| formula | symmetry | system | functional | E_vac − EF [eV] |
|---|---|---|---|---|
| Au2BiSn | Pmmn, orthorhombic | (001) slab, 7.8 Å thick film | v2-sregTM | 4.33 |
| Sc2CoAl4Ge2 | I4/mmm | (100) surface, 4.0 Å film | LDA | 4.15 |
| Ni3Sn | I4/mmm, tetragonal | (100) slab, 3.8 Å thick film | PBEsol | 4.65 |
| AlCa2F8 | C2/m, monoclinic | (100) slab, 4.4 Å thick film | WC | 6.71 |
| PtPb2 | I4/mcm | (100) surface, 7.0 Å film | r2SCAN | 3.53 |
| Ge2SiTi3Zr3 | P-62m, hexagonal | (10-10) slab, 12.1 Å thick film | r2SCAN | 3.51 |
| Ti3Ir2NiIn2Al | - | (010) film, about 13 Å thick (on the ordered crystal's own axes) | LDA | 4.29 |
| Al3Pd | Pnma, orthorhombic | (100) slab, 16.8 Å thick film | PBEsol | 4.26 |